{"compound": "a free-standing (001) film of 8 cation layers cut from polar orthorhombic (Pca21) HfO2", "system": "polar axis c, with 2 H2O taken up on each face per 26 Å² cell, faces named by its polarization as cut", "method": "r2SCAN+rVV10", "remark": "not checked against measurements; the film left that phase as it relaxed, and what it became depends on the search", "mean Bader charge of the cations in cation layer 7 from the face the polarization points toward [e]": 2.65, "mean Bader charge of the cations in cation layer 8 from the face the polarization points toward [e]": 2.67}
{"compound": "alpha-alumina", "system": "Ru-for-Al substitution (Ru_{Al}), most stable geometry for each charge state", "method": "HSE06", "remark": "the supercell may bias an open shell's anisotropy; not checked against measurements", "P_min (q = +1, E_F at VBM), lowest principal value of the elastic dipole tensor P_ij (P > 0 for expansion) [eV]": 5.6, "second-largest principal value of the elastic dipole tensor P_ij at q = +1 with the Fermi level at the valence band edge (positive sign for expansion) [eV]": 8.0, "largest elastic dipole eigenvalue at charge +1, Fermi energy at the valence-band maximum (positive if the lattice expands) [eV]": 14.7}
{"compound": "(-111)-oriented monoclinic ZrO2 after surface hydroxylation (4.5 × 10¹⁴ OH/cm² in bridging sites)", "system": "C atom (in C4H10O3P; bonded to 2 H, C and P) of reacted BuPO3H2 (split into C4H10O3P (on Zr) and H (on O)), surface concentration Γ = 0.75 nm⁻²", "method": "r2SCAN on r2SCAN+rVV10 geometries", "remark": "other products may be lower", "atoms-in-molecules (AIM) charge on C in the ground state [e]": -0.58, "Q_Bader of C (final state, incl. core-hole charge) [e]": -1.36, "increase in the adsorbate's Bader electron population with the core hole (an overestimate of the charge transfer)": 0.13}
{"compound": "gas-phase dissociative ionization e⁻ + Si(NMe2)2 → Si(NMe2) + NMe2⁺ + 2 e⁻", "method": "CCSD(T)//ωB97X-D3(BJ)", "remark": "not checked against measurements; a ground state's spin is unsure; the ion is taken intact, though it has a lower isomer", "minimum energy thermochemically required for the reaction at 0 K [eV]": 12.53}
{"compound": "reaction dmap* → CH3N(CH3)CH2C(CH3)O* + H* on Ni/Si-terminated NiSi(010) (axes b < a < c)", "system": "dmap: 1-dimethylamino-2-propoxide", "method": "harmonic transition-state theory on RPBE//rev-vdW-DF2", "remark": "the barrier may be too low, as DFT didn't follow the whole path", "decadic logarithm of the forward rate coefficient in s⁻¹ at 200 °C": 0.6, "decadic logarithm of the forward rate coefficient in s⁻¹ at 300 °C": 2.7, "decadic logarithm of the forward rate coefficient in s⁻¹ at 400 °C": 4.2, "log10 of the reverse rate constant in s⁻¹ at 300 °C, per site at unit coverages": 0.9}
{"compound": "Cl_O in amorphous In-Ga-Zn-O (In:Ga:Zn = 4:1:1)", "system": "O site originally coordinated by three In atoms at 2.11, 2.11 and 2.11 Å", "method": "DD-PBE0", "remark": "a learned potential made the glass; not checked against measurements; one site in one model; may include the glass's own relaxation", "(+/−) charge transition level below the CBM [eV]": -0.42}
{"compound": "the gas-phase dissociative ionization e⁻ + TiCl3(SMe) → TiCl2(SMe) + Cl⁺ + 2 e⁻", "method": "PBE0-D3(BJ)//ωB97X-D3(BJ)", "remark": "not checked against measurements", "minimum energy thermochemically required for the reaction at 0 K [eV]": 16.96}
{"compound": "AlN (wurtzite), Be content 25% and Sn content 25% of cation sites", "system": "no applied stress, one SQS realization with cell contents Al24Be12Sn12N48", "method": "r2SCAN+rVV10", "ECN(Al)": 4.0, "average bond distance of Al to its bonded neighbors [angstrom]": 1.893, "ECN(Be)": 3.7, "average bond distance of Be to its bonded neighbors [angstrom]": 1.799, "ECN(Sn)": 4.0, "average bond distance of Sn to its bonded neighbors [angstrom]": 2.048}